Calculated properties

* Ta3TiV2C6 [P3m1, #156], Ge at the C position (site 2 of 6), 1 in 24: GGA-PBEsol substitutional energy 3.9 eV
* PuZn2 [Fd-3m], W substituting for Pu, 1 in 8: MS-B86bl (remark: doubtful: it includes the strain energy of another functional's geometry) substitutional energy 2.7 eV
* Gd2Si2O7 [C2/m, #12], In at the Si position, 1 in 6: HSE06 (remark: doubtful: it includes the strain energy of another functional's geometry) substitutional energy 8.4 eV
* RbKPdBr4 [Pmmm, #47], Cl at the Br position, 1 in 16: HSE06 substitutional energy -0.2 eV
* Hf3Zr3C4N2 [P-3m1], S substituting for N, 1 in 6: r²SCAN (remark: doubtful) substitutional energy 1.5 eV
* RhCo5Ni4 [P1], Cu substituting for Ni (site 2 of 4), 1 in 12: LDA (remark: doubtful: it includes the strain energy of another functional's geometry) substitutional energy 0.4 eV
* Ti4CO5 [P-1, #2], Mn at the Ti position (next to 1 C and 5 O), 1 in 12: r²SCAN substitutional energy 2.7 eV
* AlB2-type ZrB2, Co at the Zr position, 1 in 8: SevenNet-0 (machine-learned potential) substitutional energy 3.7 eV